Computed values

| formula | symmetry | theory | calculated electronic band gap [eV] |
|---|---|---|---|
| Sr2Rh3IrSb4 | P-4m2 | HSE06 | 0.00 |